Calculated properties

According to ωB97M-V/C-PCM//B3LYP-D4, the breaking of the Si-O bond of Si(OH)3-OH with HF as the aqueous etchant (4 extra explicit H2O, [etchant] = 1 M, associative pathway) (remark: this method missed its lab check) has a ΔGRC relative to isolated reactants (T = 25 °C) of 19.7 kJ mol⁻¹, a free energy of the Si–F bond-forming transition state TS1 relative to the isolated reactants at 25 °C of 68.0 kJ mol⁻¹, a free energy of intermediate 1 (adduct) at 25 °C with respect to the separated reactants of 37.8 kJ mol⁻¹, a ΔG of the second intermediate vs. separated reactants (adduct, 25 °C) of 17.6 kJ mol⁻¹, a ΔG(TS3, Si–O cleavage) vs. separated reactants at 25 °C of 24.1 kJ mol⁻¹ and a product-complex free energy at 25 °C, referenced to the free reactants of -6.0 kJ mol⁻¹.
At the LC-ωPBE-D3(BJ)/SMD//B3LYP-D4 level, attack by H2O2, with retention of its O–O bond, that ruptures the Ge–O bond of a Ge(SiH3)3-OH cluster representing SiGe in aqueous medium (3 extra explicit H2O, [etchant] = 1 M, direct route, no adduct) (remark: this method missed its lab check) shows a ΔGRC relative to isolated reactants (T = 25 °C) of 21.1 kJ mol⁻¹, an activation free energy with respect to the isolated reactants at 25 °C (Ge–O scission with new Ge–O bond formation and 4 H transfers) of 101.8 kJ mol⁻¹ and a product-complex free energy at 25 °C, referenced to the free reactants of 20.1 kJ mol⁻¹.
At the LC-ωPBE-D3(BJ)/SMD//B3LYP-D4 level, F⁻ attack on a WO2(OH)-OWO2OH cluster representing WO3 with W–O bond rupture in aqueous medium (no added explicit water, 1 mol L⁻¹ etchant, pathway initiated by coordination of the incoming group at the metal) (remark: this method missed its lab check; includes the metal's uptake of water; the metal may hold too few waters; with so few waters the separated reactants lie too high, so the etchant seems too reactive; forms with a further bridge, which can be much lower, were left out) shows a ΔGRC relative to isolated reactants (T = 25 °C) of -81.0 kJ mol⁻¹, an activation free energy ΔG‡ from the isolated reactants to TS1 at 25 °C (H transfer with formation of the W-F bond) of -73.3 kJ mol⁻¹, a ΔG(INT) relative to isolated reactants (bond unbroken, new metal-bound group other than H₂O, T = 25 °C) of -109.4 kJ mol⁻¹, a ΔG(TS2, W–O cleavage + H transfer) vs. separated reactants at 25 °C of -77.8 kJ mol⁻¹ and a product-complex free energy at 25 °C, referenced to the free reactants of -83.8 kJ mol⁻¹.
According to ωB97M-V/C-PCM//B3LYP-D4, Si-Si oxidation in SiF3-SiH3 (Si cluster model) by aqueous H2O2 + HF (1 mol dm⁻³ preassociated etchant, 3 further water molecules treated explicitly, oxidation in more than one elementary step) (remark: this method missed its lab check) has a ΔGRC relative to isolated reactants (T = 25 °C) of 30.2 kJ mol⁻¹, a Gibbs free energy of the first transition state (Si-O bond formation and 2 H transfers) relative to the separated reactants at 25 °C of 44.3 kJ mol⁻¹, a Gibbs energy of the addition intermediate at 25 °C measured from the isolated reactants of 44.5 kJ mol⁻¹, a Gibbs energy of the second transition state relative to the separated reactants (2 Si-O bonds form, Si-Si breaks, O-O breaks and H transfer, 25 °C) of 76.3 kJ/mol and a product-complex free energy at 25 °C, referenced to the free reactants of -542.9 kJ mol⁻¹.
At the ωB97M-V/SMD//B3LYP-D4 level, the aqueous oxidation of the Si-Si bond of SiH(OSiH3)(SiH3)-SiH3 (a cluster model of silicon's native oxide) by H2O2 with F⁻ (3 further explicit waters, etchant at 1 mol/L, its parts already together, multistep oxidation) (remark: this method missed its lab check) shows a ΔGRC relative to isolated reactants (T = 25 °C) of 19.1 kJ mol⁻¹, an activation free energy ΔG‡ from the isolated reactants to TS1 at 25 °C (H transfer with formation of the Si-O bond) of 40.9 kJ mol⁻¹, a Gibbs energy of the addition intermediate at 25 °C measured from the isolated reactants of 40.5 kJ mol⁻¹, a free energy of the second transition state (Si–O bond forming, Si–Si and O–O bonds breaking, hydrogen transfer) with respect to the isolated reactants at 25 °C of 76.9 kJ mol⁻¹ and a product-complex free energy at 25 °C, referenced to the free reactants of -516.0 kJ mol⁻¹.
At the r2SCAN-D4/SMD//B3LYP-D4 level, silicon oxidation by aqueous H2O2 in the cluster approximation (Si-Si bond of SiF3-SiH2OH) (3 more waters included explicitly, 1 mol dm⁻³ etchant, oxidation proceeds stepwise) (remark: this method missed its lab check) shows a ΔGRC relative to isolated reactants (T = 25 °C) of 15.3 kJ mol⁻¹, a free energy of the Si–O bond-forming transition state TS1 relative to the isolated reactants at 25 °C of 23.6 kJ mol⁻¹, a free energy of intermediate 1 (adduct) at 25 °C with respect to the separated reactants of 19.0 kJ mol⁻¹, a ΔG of the second intermediate vs. separated reactants (adduct, 25 °C) of 10.7 kJ mol⁻¹, a Gibbs energy of the third transition state relative to the separated reactants (2 Si-O bonds form, Si-Si breaks, O-O breaks and H transfer, 25 °C) of -3.3 kJ/mol and a product-complex free energy at 25 °C, referenced to the free reactants of -566.9 kJ mol⁻¹.
At the PBE0-D3(BJ)/SMD//B3LYP-D4 level, SiF3–OSi(OH)3 + H2O (aqueous Si–O cleavage, SiO2 cluster model) (+6 explicit H2O, pure H2O, associative) (remark: this method missed its lab check) shows a ΔGRC relative to isolated reactants (T = 25 °C) of 4.6 kJ mol⁻¹, a free energy of the Si–O bond-forming transition state TS1 relative to the isolated reactants at 25 °C of 12.8 kJ mol⁻¹, a free energy of intermediate 1 (adduct) at 25 °C with respect to the separated reactants of -11.7 kJ mol⁻¹, a ΔG of the second intermediate vs. separated reactants (adduct, 25 °C) of -15.7 kJ mol⁻¹, a TS3 free energy referenced to the free reactants (H transfer, 25 °C) of 16.6 kJ mol⁻¹ and a relative free energy ΔG of the adduct INT3 at 25 °C with the separated reactants as reference of 13.8 kJ mol⁻¹.
According to ωB97M-V/SMD//B3LYP-D4, the cleavage by aqueous HCl of the Hf–N bond in a Hf(OH)3-NH2 cluster modeling the oxidized surface of hafnium nitride (route starting with metal binding of the new group, in 1 M pre-associated etchant with 3 extra explicit solvent waters) (remark: this method missed its lab check; includes the metal's uptake of water; the metal may hold too few waters) has a ΔGRC relative to isolated reactants (T = 25 °C) of -162.6 kJ mol⁻¹, a free energy of the Hf–Cl bond-forming transition state TS1 relative to the isolated reactants at 25 °C of -122.1 kJ mol⁻¹, a ΔG(INT) relative to isolated reactants (bond unbroken, new metal-bound group other than H₂O, T = 25 °C) of -159.5 kJ mol⁻¹, a ΔG(TS2, Hf–N cleavage + H transfer) vs. separated reactants at 25 °C of -98.1 kJ mol⁻¹ and a product-complex free energy at 25 °C, referenced to the free reactants of -157.4 kJ mol⁻¹.
According to DLPNO-CCSD(T)/CBS//B3LYP-D4 plus ωB97M-V/SMD solvation, the GeF3-NH2 + H3O⁺ acid hydrolysis reaction (aq, Ge–N cleavage, cluster model of oxidized Ge nitride surface) (3 extra explicit H2O, [etchant] = 1 M, associative pathway) (remark: this method missed its lab check) has a ΔGRC relative to isolated reactants (T = 25 °C) of 36.9 kJ mol⁻¹, a free energy of the Ge–O bond-forming transition state TS1 relative to the isolated reactants at 25 °C of 39.0 kJ mol⁻¹, a free energy of intermediate 1 (adduct) at 25 °C with respect to the separated reactants of 28.6 kJ mol⁻¹, a ΔG of the second intermediate vs. separated reactants (adduct, 25 °C) of -9.5 kJ mol⁻¹, a Gibbs free energy of TS3 (Ge-O bond formation) relative to the separated reactants at 25 °C of 1.9 kJ mol⁻¹ and a relative free energy ΔG of the adduct INT3 at 25 °C with the separated reactants as reference of -44.2 kJ mol⁻¹.
According to ωB97M-V/SMD//B3LYP-D4, the aqueous cleavage of the Ge-O bond of Ge(GeH3)3-OGeH3 (a cluster model of germanium's native oxide) by H2O2 (keeping its O-O bond) (3 further explicit waters, etchant at 1 mol/L, direct path with no adduct) (remark: this method missed its lab check) has a ΔGRC relative to isolated reactants (T = 25 °C) of 16.2 kJ mol⁻¹ and a product-complex free energy at 25 °C, referenced to the free reactants of 23.7 kJ mol⁻¹.
According to DLPNO-CCSD(T)/CBS//B3LYP-D4 plus ωB97M-V/SMD solvation, Si–H bond cleavage in the silicon cluster model Si(SiH3)2F-H by NH2O⁻ in aqueous solution (3 extra explicit H2O, [etchant] = 1 M, associative pathway) (remark: this method missed its lab check) has a ΔGRC relative to isolated reactants (T = 25 °C) of 27.0 kJ mol⁻¹, a free energy of intermediate 1 (adduct) at 25 °C with respect to the separated reactants of -19.9 kJ mol⁻¹, a Gibbs free energy of TS2 (Si–O bond formation) relative to the separated reactants at 25 °C of 28.2 kJ mol⁻¹, a ΔG of the second intermediate vs. separated reactants (adduct, 25 °C) of 7.3 kJ mol⁻¹, a ΔG_rel(TS3) vs. separated reactants, Si-H dissociation plus H transfer, 25 °C of 46.1 kJ mol⁻¹ and a product-complex free energy at 25 °C, referenced to the free reactants of -109.5 kJ mol⁻¹.
According to ωB97M-V/C-PCM//B3LYP-D4, the aqueous cleavage of the Si-O bond of SiF3-OSiH3 (a cluster model of SiO2) by HF (1 further explicit water, etchant at 1 mol/L, associative path) (remark: this method missed its lab check) has a ΔGRC relative to isolated reactants (T = 25 °C) of 24.6 kJ mol⁻¹, an activation free energy ΔG‡ from the isolated reactants to TS1 at 25 °C (H transfer with formation of the Si-F bond) of 44.4 kJ mol⁻¹, a free energy of intermediate 1 (adduct) at 25 °C with respect to the separated reactants of 46.6 kJ mol⁻¹, a TS2 free energy referenced to the free reactants (H-transfer step, T = 25 °C) of 82.8 kJ mol⁻¹ and a product-complex free energy at 25 °C, referenced to the free reactants of 26.9 kJ mol⁻¹.
At the ωB97M-V/SMD//B3LYP-D4 level, the splitting of the B(OH)2-OSi(OH)3 cluster (borosilicate glass model) at its B-O linkage by F⁻ in aqueous medium (4 extra explicit H2O, [etchant] = 1 M, associative pathway) (remark: this method missed its lab check) shows a ΔGRC relative to isolated reactants (T = 25 °C) of 7.1 kJ mol⁻¹, a free energy of the B–F bond-forming transition state TS1 relative to the isolated reactants at 25 °C of 15.7 kJ mol⁻¹, a Gibbs energy of the addition intermediate at 25 °C measured from the isolated reactants of -11.5 kJ mol⁻¹, a ΔG of TS2 vs. separated reactants (B–O cleavage, 25 °C) of 52.1 kJ mol⁻¹ and a product-complex free energy at 25 °C, referenced to the free reactants of 1.1 kJ mol⁻¹.
According to ωB97M-V/SMD//B3LYP-D4, the aqueous cleavage of the Si-Ge bond of Si(OH)3-Ge(SiH3)3 (a cluster model of SiGe) by HF (3 further explicit waters, etchant at 1 mol/L, associative path) (remark: this method missed its lab check) has a ΔGRC relative to isolated reactants (T = 25 °C) of 20.0 kJ mol⁻¹, a free energy of the Si–F bond-forming transition state TS1 relative to the isolated reactants at 25 °C of 54.1 kJ mol⁻¹, a free energy of intermediate 1 (adduct) at 25 °C with respect to the separated reactants of 39.8 kJ mol⁻¹, a ΔG of TS2 vs. separated reactants (Si–Ge cleavage, 25 °C) of 43.6 kJ mol⁻¹, a G(INT2) − G(separated reactants) at 25 °C (bond broken, new group on the center) of 15.3 kJ mol⁻¹ and a TS3 free energy referenced to the free reactants (H transfer, 25 °C) of 16.7 kJ mol⁻¹.
At the LC-ωPBE-D3(BJ)/SMD//B3LYP-D4 level, the aqueous oxidation of the Si-Si bond of SiH(SiH3)(OH)-SiH3 (a cluster model of silicon) by H2O2 with F⁻ (3 further explicit waters, etchant at 1 mol/L, its parts already together, multistep oxidation) (remark: this method missed its lab check) shows a ΔGRC relative to isolated reactants (T = 25 °C) of 6.7 kJ mol⁻¹, an activation free energy ΔG‡ from the isolated reactants to TS1 at 25 °C (H transfer with formation of the Si-O bond) of 57.8 kJ mol⁻¹, a Gibbs energy of the addition intermediate at 25 °C measured from the isolated reactants of 42.6 kJ mol⁻¹, a free energy of the second transition state (Si–O bond forming, Si–Si and O–O bonds breaking, hydrogen transfer) with respect to the isolated reactants at 25 °C of 94.3 kJ mol⁻¹ and a product-complex free energy at 25 °C, referenced to the free reactants of -500.3 kJ mol⁻¹.
At the LC-ωPBE-D3(BJ)/SMD//B3LYP-D4 level, Zn(OH)(H2O)2–SeH + H2O (aqueous Zn–Se cleavage, ZnSe cluster model) (pure-water hydrolysis, 3 explicit water molecules added) (remark: this method missed its lab check; includes the metal's uptake of water; the metal may hold too few waters) shows a ΔGRC relative to isolated reactants (T = 25 °C) of -8.7 kJ mol⁻¹, a ΔG‡ (Zn–Se cleavage, 25 °C, vs. separated reactants) of 44.7 kJ mol⁻¹ and a product-complex free energy at 25 °C, referenced to the free reactants of 44.3 kJ mol⁻¹.
According to DLPNO-CCSD(T)/CBS//B3LYP-D4 plus ωB97M-V/SMD solvation, H2O-mediated scission of the Si-N bond in SiF2-NH of the SiF2NH(SiH2NH) ring (Si3N4 cluster model) in aqueous solution (+3 explicit H2O, pure H2O, associative) (remark: this method missed its lab check) has a ΔGRC relative to isolated reactants (T = 25 °C) of 26.2 kJ mol⁻¹, a free energy of the Si–O bond-forming transition state TS1 relative to the isolated reactants at 25 °C of 31.0 kJ mol⁻¹, a free energy of intermediate 1 (adduct) at 25 °C with respect to the separated reactants of 29.2 kJ mol⁻¹, a G(TS2, 3 H transfers) − G(separated reactants) at 25 °C of 36.1 kJ mol⁻¹, a ΔG of the second intermediate vs. separated reactants (adduct, 25 °C) of -68.0 kJ mol⁻¹ and a ΔG(TS3, Si–N cleavage) vs. separated reactants at 25 °C of -66.8 kJ mol⁻¹.
According to ωB97M-V/SMD//B3LYP-D4, neutral hydrolysis of the Si–O bond in the Ti silicate model cluster Si(OH)3-OTi(OH)3 in water (+3 explicit H2O, pure H2O, associative) (remark: this method missed its lab check; includes the metal's uptake of water; the metal may hold too few waters; forms with a further bridge, which can be much lower, were left out) has a ΔGRC relative to isolated reactants (T = 25 °C) of -9.6 kJ mol⁻¹, an activation free energy ΔG‡ from the isolated reactants to TS1 at 25 °C (H transfer with formation of the Si-O bond) of 52.0 kJ mol⁻¹, a Gibbs energy of the addition intermediate at 25 °C measured from the isolated reactants of 38.4 kJ mol⁻¹, a ΔG of TS2 vs. separated reactants (Si–O cleavage, 25 °C) of 52.4 kJ mol⁻¹ and a product-complex free energy at 25 °C, referenced to the free reactants of 15.8 kJ mol⁻¹.
At the LC-ωPBE-D3(BJ)/SMD//B3LYP-D4 level, the aqueous reaction of the OH⁻ ion with Hf(OH)3-NHHf(OH)3 (a model cluster for the oxidised surface of hafnium nitride) that breaks the Hf–N bond (3 more waters included explicitly, 1 mol dm⁻³ etchant, proceeds by hydrolysis) (remark: this method missed its lab check; includes the metal's uptake of water; the metal may hold too few waters; forms with a further bridge, which can be much lower, were left out) shows a ΔGRC relative to isolated reactants (T = 25 °C) of -208.0 kJ mol⁻¹, a ΔG‡ (Hf–N cleavage, 25 °C, vs. separated reactants) of -145.0 kJ mol⁻¹ and a product-complex free energy at 25 °C, referenced to the free reactants of -231.1 kJ mol⁻¹.
At the ωB97M-V/SMD//B3LYP-D4 level, the aqueous cleavage of the Si-H bond of SiF3-H by water (helped by H3PO4) (3 further explicit waters, etchant at 1 mol/L, associative path) (remark: this method missed its lab check) shows a ΔGRC relative to isolated reactants (T = 25 °C) of 29.3 kJ mol⁻¹, an activation free energy ΔG‡ from the isolated reactants to TS1 at 25 °C (H transfer with formation of the Si-O bond) of 54.6 kJ mol⁻¹, a Gibbs energy of the addition intermediate at 25 °C measured from the isolated reactants of 12.1 kJ mol⁻¹, a ΔG(TS2, Si–H cleavage + H transfer) vs. separated reactants at 25 °C of 72.8 kJ mol⁻¹ and a product-complex free energy at 25 °C, referenced to the free reactants of -62.1 kJ mol⁻¹.
According to ωB97M-V/C-PCM//B3LYP-D4, the aqueous oxidation of the Si-C bond of Si(OH)2F-CH2SiH3 (a cluster model of SiC or SiCO) by HO2⁻ (3 further explicit waters, etchant at 1 mol/L, multistep oxidation) (remark: this method missed its lab check) has a ΔGRC relative to isolated reactants (T = 25 °C) of -22.9 kJ mol⁻¹, a free energy of the Si–O bond-forming transition state TS1 relative to the isolated reactants at 25 °C of 7.9 kJ mol⁻¹, a Gibbs energy of the addition intermediate at 25 °C measured from the isolated reactants of -18.1 kJ mol⁻¹ and a product-complex free energy at 25 °C, referenced to the free reactants of -328.3 kJ mol⁻¹.
At the LC-ωPBE-D3(BJ)/SMD//B3LYP-D4 level, the Si-N cleavage reaction in the SiN_x wet etch by aqueous H3PO4 (model cluster Si(OH)3-NHSiH3) (no further explicit waters, etchant at 1 mol/L, associative path) (remark: this method missed its lab check) shows a ΔGRC relative to isolated reactants (T = 25 °C) of 13.7 kJ mol⁻¹, a free energy of the Si–O bond-forming transition state TS1 relative to the isolated reactants at 25 °C of 28.6 kJ mol⁻¹, a Gibbs energy of the addition intermediate at 25 °C measured from the isolated reactants of -9.1 kJ mol⁻¹, a ΔG of TS2 vs. separated reactants (Si–N cleavage, 25 °C) of 7.0 kJ mol⁻¹ and a product-complex free energy at 25 °C, referenced to the free reactants of -47.9 kJ mol⁻¹.
At the ωB97M-V/SMD//B3LYP-D4 level, the aqueous cleavage of the In-O bond of InCl2(H2O)-OIn(OH)2(H2O) (a cluster model of In2O3) by acid hydrolysis with H3O⁺ (3 further explicit waters, etchant at 1 mol/L, hydrolysis) (remark: this method missed its lab check; includes the metal's uptake of water; the metal may hold too few waters; forms with a further bridge, which can be much lower, were left out) shows a ΔGRC relative to isolated reactants (T = 25 °C) of -82.3 kJ mol⁻¹, a ΔG‡ (In–O cleavage, 25 °C, vs. separated reactants) of -40.0 kJ mol⁻¹ and a product-complex free energy at 25 °C, referenced to the free reactants of -45.1 kJ mol⁻¹.
According to ωB97M-V/SMD//B3LYP-D4, the aqueous oxidation of the Si-H bond of SiH(SiH3)2-H (a cluster model of silicon) by HO2⁻ (no further explicit waters, etchant at 1 mol/L, multistep oxidation) (remark: this method missed its lab check; with so few waters the separated reactants lie too high, so the etchant seems too reactive) has a ΔGRC relative to isolated reactants (T = 25 °C) of 23.7 kJ mol⁻¹, a Gibbs energy of the addition intermediate at 25 °C measured from the isolated reactants of -8.3 kJ mol⁻¹ and a product-complex free energy at 25 °C, referenced to the free reactants of -424.2 kJ mol⁻¹.
At the PBE0-D3(BJ)/SMD//B3LYP-D4 level, the aqueous cleavage of the Ge-O bond of Ge(GeH3)(OH)2-OGeH3 (a cluster model of germanium's native oxide) by acid hydrolysis with H3O⁺ (3 extra explicit H2O, [etchant] = 1 M, associative pathway) (remark: this method missed its lab check; probably too high, as the hydronium must stay beside the bond) shows a ΔGRC relative to isolated reactants (T = 25 °C) of 8.9 kJ mol⁻¹, an activation free energy ΔG‡ from the isolated reactants to TS1 at 25 °C (H transfer with formation of the Ge-O bond) of 39.6 kJ mol⁻¹, a Gibbs energy of the addition intermediate at 25 °C measured from the isolated reactants of 43.6 kJ mol⁻¹, a ΔG(TS2, Ge–O cleavage + H transfer) vs. separated reactants at 25 °C of 40.5 kJ mol⁻¹ and a product-complex free energy at 25 °C, referenced to the free reactants of 25.9 kJ mol⁻¹.
At the DLPNO-CCSD(T)/CBS//B3LYP-D4 plus ωB97M-V/SMD solvation level, the aqueous cleavage of the Si-Si bond of SiH3-SiH3 (a cluster model of silicon) by OH⁻ (no further explicit waters, etchant at 1 mol/L, associative path) (remark: this method missed its lab check; with so few waters the separated reactants lie too high, so the etchant seems too reactive) shows a ΔGRC relative to isolated reactants (T = 25 °C) of 14.7 kJ mol⁻¹, a free energy of intermediate 1 (adduct) at 25 °C with respect to the separated reactants of -11.7 kJ mol⁻¹, a G(INT2) − G(separated reactants) at 25 °C (bond broken, new group on the center) of -28.7 kJ mol⁻¹, a TS3 free energy referenced to the free reactants (H transfer, 25 °C) of -17.1 kJ mol⁻¹ and a product-complex free energy at 25 °C, referenced to the free reactants of -97.3 kJ mol⁻¹.
According to PBE0-D3(BJ)/SMD//B3LYP-D4, the aqueous cleavage of the Ge-O bond of Ge(GeH3)3-OH (a cluster model of germanium) by OH⁻ (3 extra explicit H2O, [etchant] = 1 M, associative pathway) (remark: this method missed its lab check) has a ΔGRC relative to isolated reactants (T = 25 °C) of 9.0 kJ mol⁻¹, a Gibbs energy of the addition intermediate at 25 °C measured from the isolated reactants of 39.5 kJ mol⁻¹, a ΔG(TS2, Ge–O cleavage + H transfer) vs. separated reactants at 25 °C of 37.5 kJ mol⁻¹ and a product-complex free energy at 25 °C, referenced to the free reactants of 7.4 kJ mol⁻¹.
According to r2SCAN-D4/SMD//B3LYP-D4, F⁻ attack on an In(NH2)2(NH3)-NHIn(NH2)2(NH3) cluster representing InN with In–N bond rupture in aqueous medium (plus 3 explicit H2O, etchant conc. 1 M, route beginning with attachment of the incoming group to the metal) (remark: this method missed its lab check; includes the metal's uptake of water; the metal may hold too few waters; forms with a further bridge, which can be much lower, were left out) has a ΔGRC relative to isolated reactants (T = 25 °C) of -118.5 kJ mol⁻¹, a free energy of the In–F bond-forming transition state TS1 relative to the isolated reactants at 25 °C of -80.3 kJ mol⁻¹, a ΔG(INT) relative to isolated reactants (bond unbroken, new metal-bound group other than H₂O, T = 25 °C) of -104.1 kJ mol⁻¹, a ΔG of TS2 vs. separated reactants (In–N cleavage, 25 °C) of -75.7 kJ mol⁻¹ and a product-complex free energy at 25 °C, referenced to the free reactants of -90.3 kJ mol⁻¹.
At the ωB97M-V/C-PCM//B3LYP-D4 level, H2PO4⁻-mediated Ti–O bond scission in the TiO2 model cluster Ti(OH)3-OTi(OH)3 in water (plus 3 explicit H2O, etchant conc. 1 M, route beginning with attachment of the incoming group to the metal) (remark: this method missed its lab check; includes the metal's uptake of water; the metal may hold too few waters; forms with a further bridge, which can be much lower, were left out) shows a ΔGRC relative to isolated reactants (T = 25 °C) of -22.6 kJ mol⁻¹, a ΔG(INT) relative to isolated reactants (bond unbroken, new metal-bound group other than H₂O, T = 25 °C) of -53.7 kJ mol⁻¹, a ΔG of TS2 vs. separated reactants (Ti–O cleavage, 25 °C) of 2.3 kJ mol⁻¹ and a product-complex free energy at 25 °C, referenced to the free reactants of -9.3 kJ mol⁻¹.
At the LC-ωPBE-D3(BJ)/SMD//B3LYP-D4 level, aqueous Sn–N bond cleavage by H2O in SnF3-NHSn(OH)3 (oxidized Sn nitride surface cluster) (pure-water hydrolysis, 3 explicit water molecules added) (remark: this method missed its lab check; includes the metal's uptake of water; the metal may hold too few waters; forms with a further bridge, which can be much lower, were left out) shows a ΔGRC relative to isolated reactants (T = 25 °C) of -181.0 kJ mol⁻¹, a ΔG‡ (Sn–N cleavage, 25 °C, vs. separated reactants) of -89.5 kJ mol⁻¹ and a product-complex free energy at 25 °C, referenced to the free reactants of -181.0 kJ mol⁻¹.
According to PBE0-D3(BJ)/SMD//B3LYP-D4, aqueous Si-N bond rupture in the Si(OSiH3)2(NH2)-NHSiH3 cluster model of Si oxynitride with H2F3⁻ as the etching species (3 extra explicit H2O, [etchant] = 1 M, associative pathway) (remark: this method missed its lab check) has a ΔGRC relative to isolated reactants (T = 25 °C) of 18.8 kJ mol⁻¹, a free energy of the Si–F bond-forming transition state TS1 relative to the isolated reactants at 25 °C of 32.3 kJ mol⁻¹, a free energy of intermediate 1 (adduct) at 25 °C with respect to the separated reactants of -25.1 kJ mol⁻¹, a ΔG of the second intermediate vs. separated reactants (adduct, 25 °C) of -0.1 kJ mol⁻¹, a Gibbs free energy of TS3 (Si-F bond formation) relative to the separated reactants at 25 °C of 26.8 kJ mol⁻¹ and a relative free energy ΔG of the adduct INT3 at 25 °C with the separated reactants as reference of -48.8 kJ mol⁻¹.
According to ωB97M-V/SMD//B3LYP-D4, the Si(OH)3-GeH3 + OH⁻ + N(CH3)4⁺ reaction (aqueous, Si-Ge cleavage, SiGe cluster model) (1 M pre-complexed etchant, +3 explicit H2O, associative route) (remark: this method missed its lab check) has a ΔGRC relative to isolated reactants (T = 25 °C) of -23.6 kJ mol⁻¹, a free energy of the Si–O bond-forming transition state TS1 relative to the isolated reactants at 25 °C of 32.4 kJ mol⁻¹, a free energy of intermediate 1 (adduct) at 25 °C with respect to the separated reactants of -5.4 kJ mol⁻¹, a ΔG of TS2 vs. separated reactants (Si–Ge cleavage, 25 °C) of -3.1 kJ mol⁻¹, a G(INT2) − G(separated reactants) at 25 °C (bond broken, new group on the center) of -57.3 kJ mol⁻¹ and a TS3 free energy referenced to the free reactants (H transfer, 25 °C) of -38.1 kJ mol⁻¹.